Simulation summary

Compound & Symmetry & Case & Theory & Result \\
\hline
Cd3SnS2Se2 & Pmm2 & - & PET-OMat-S (machine-learned potential) & mean atomic volume 23 A^3/atom \\
Sc3As2S & P-3m1 & (10-10) surface, 13.1 Å film & r²SCAN+D3(BJ) & work function Φ 3.9 eV \\